PBE predicts that orthorhombic PdNiGe2 in Pmc2_1, No. 26 has a density of states within about 0.2 eV of the Fermi level of 0.300 states/eV per atom. vdW-DF-cx gives HfNbCN in R3m a density of states within about 0.2 eV of the Fermi level of 0.335 states/eV per atom and a mean Fermi velocity of 6.610 10⁵ m/s. SCAN gives tetragonal NiMo in P4/mmm, No. 123 a density of states within about 0.2 eV of the Fermi level of 0.964 states/eV per atom and a mean Fermi velocity of 4.059 10⁵ m/s. optB86b-vdW gives tetragonal RuCoNiSi6 in I4mm, No. 107 (P = 1.5 GPa) a density of states within about 0.2 eV of the Fermi level of 0.369 states/eV per atom. revPBE gives monoclinic Nb2VRe in P2/m, No. 10 a density of states within about 0.2 eV of the Fermi level of 0.758 states/eV per atom and a mean Fermi velocity of 5.036 10⁵ m/s. PBEsol predicts that cubic Ni2MnTl in Fm-3m, No. 225 has a density of states within about 0.2 eV of the Fermi level of 0.707 states/eV per atom, a mean Fermi velocity of 4.534 10⁵ m/s, a spin polarisation near the Fermi level of -32.97 % and a largest spin moment on one atom of 3.531 μB. PBE gives Ni3Cu3Sn2 in Pmm2 (+3.6% uniaxial strain along [001]) a density of states within about 0.2 eV of the Fermi level of 0.575 states/eV per atom, an energy relative to the unstrained cell of 4.371 meV/atom and a uniaxial stress, positive in tension of 2.753 GPa. PBEsol predicts that a two-dimensional structure of ordered Hf0.5Ti0.5SeTe (in-plane uniaxial ε = -1.2%, ⊥ shortest lattice translation) has a density of states within about 0.2 eV of the Fermi level of 0.269 states/eV per atom. PBEsol predicts that HfZrSi2 in Cmmm (on the lattice of HfTiSi2) has a density of states within about 0.2 eV of the Fermi level of 0.398 states/eV per atom. revPBE predicts that SiC in P3m1 has a density of states within about 0.2 eV of the Fermi level of 0.271 states/eV per atom. SCAN gives B2 MgAu a density of states within about 0.2 eV of the Fermi level of 0.255 states/eV per atom and a mean Fermi velocity of 13.73 10⁵ m/s. r2SCAN predicts that CoAl in P213 has a density of states within about 0.2 eV of the Fermi level of 0.838 states/eV per atom, a spin polarisation near the Fermi level of -32.39 % and a largest spin moment on one atom of 0.775 μB. PBEsol predicts that Mn2Fe5Co in Amm2 has a density of states within about 0.2 eV of the Fermi level of 1.181 states/eV per atom, a spin polarisation near the Fermi level of 36.29 % and a largest spin moment on one atom of 2.149 μB. WC gives tetragonal CaFeO2 in P4/mmm, No. 123 (constrained to the CaCuO2 lattice) a density of states within about 0.2 eV of the Fermi level of 0.415 states/eV per atom, a mean Fermi velocity of 3.726 10⁵ m/s, a spin polarisation near the Fermi level of -63.21 %, a shear modulus (Hill average) of 78.90 GPa, a Young's modulus (Hill average) of 192.8 GPa and an elastic constant C11 of 274.1 GPa. PBE predicts that delta-WN in P-6m2 has a density of states within about 0.2 eV of the Fermi level of 0.520 states/eV per atom and a mean Fermi velocity of 6.973 10⁵ m/s. PBEsol gives cubic ScPb2PS6 in Fm-3m, No. 225 (P = 4 GPa) a density of states within about 0.2 eV of the Fermi level of 0.412 states/eV per atom. r2SCAN gives tetragonal ReMoO6 in P4/mmm, No. 123 a density of states within about 0.2 eV of the Fermi level of 0.156 states/eV per atom. LDA gives monoclinic ordered Sn0.5Si1.5GeC in Pm, No. 6 (remark: doubtful: the k-mesh, or the interpolation on it, may be too coarse) a density of states within about 0.2 eV of the Fermi level of 0.229 states/eV per atom. WC gives cubic Hg2O in Pn-3m, No. 224 a density of states within about 0.2 eV of the Fermi level of 0.223 states/eV per atom. r2SCAN gives NiAs-type NiS (input structure in space group P63mc) a density of states within about 0.2 eV of the Fermi level of 0.640 states/eV per atom, a mean Fermi velocity of 3.402 10⁵ m/s and an energy relative to the P-3m1 structure of 0.00 meV/atom. r2SCAN gives trigonal Pb2CGe in P3m1, No. 156 a density of states within about 0.2 eV of the Fermi level of 0.309 states/eV per atom and a mean Fermi velocity of 3.771 10⁵ m/s. r2SCAN+rVV10 gives tetragonal FeTe a density of states within about 0.2 eV of the Fermi level of 0.578 states/eV per atom, a mean Fermi velocity of 3.655 10⁵ m/s, a spin polarisation near the Fermi level of 18.15 % and a largest spin moment on one atom of 2.697 μB. When it is measured, the ordered moment is 2 μB (for Fe). PBE+D3(BJ) predicts that Hf2VS6 in C2/m (+3.6% biaxial strain in the (010) plane, other dimensions held) has a density of states within about 0.2 eV of the Fermi level of 0.467 states/eV per atom, a spin polarisation near the Fermi level of 96.43 %, a largest spin moment on one atom of 1.032 μB and a mean in-plane stress, positive in tension of 3.083 GPa. PBEsol predicts that HfTiN2 in P4/mmm (+1.5% biaxial strain in the (001) plane) has a density of states within about 0.2 eV of the Fermi level of 0.410 states/eV per atom, a mean Fermi velocity of 7.382 10⁵ m/s and a mean in-plane stress, positive in tension of 9.069 GPa. PBEsol predicts that tetragonal LaFeSi in P4/nmm, No. 129 (uniaxial [110] strain of -1%) has a density of states within about 0.2 eV of the Fermi level of 0.900 states/eV per atom, an energy relative to the unstrained cell of 1.224 meV/atom and a uniaxial stress, positive in tension of -2.001 GPa. PBE predicts that rhombohedral ordered Ba2Mg0.5Cd0.5Sn in R-3m, No. 166 has a density of states within about 0.2 eV of the Fermi level of 0.240 states/eV per atom. rev-vdW-DF2 predicts that hexagonal ordered W0.5Mo0.5PBr in P-6m2, No. 187 (P = 0.5 GPa) has a density of states within about 0.2 eV of the Fermi level of 0.973 states/eV per atom. LDA gives orthorhombic Cr2PBr2I in Pmm2, No. 25 (under +4.5% shear between [100] and [001]) a density of states within about 0.2 eV of the Fermi level of 0.310 states/eV per atom, a spin polarisation near the Fermi level of 99.99 % and a largest spin moment on one atom of 3.588 μB. LDA predicts that rhombohedral ordered In0.2Ga0.8As0.4Sb0.6 in R3m, No. 160 (remark: doubtful) has a density of states within about 0.2 eV of the Fermi level of 0.029 states/eV per atom. rev-vdW-DF2 predicts that tetragonal BiRuO3 in P4mm, No. 99 has a density of states within about 0.2 eV of the Fermi level of 0.504 states/eV per atom. PBE predicts that hexagonal Mg3Ir in P6_3/mmc, No. 194 (under biaxial strain of +4.5% in the (0001) plane, other dimensions fixed) has a density of states within about 0.2 eV of the Fermi level of 0.364 states/eV per atom. PBEsol predicts that TbYNi4 in F-43m (-2% biaxial strain in the (001) plane) has a density of states within about 0.2 eV of the Fermi level of 1.787 states/eV per atom, a spin polarisation near the Fermi level of -75.83 %, a largest spin moment on one atom of 5.784 μB, an energy relative to the unstrained cell of 9.172 meV/atom and a mean in-plane stress, positive in tension of -3.834 GPa.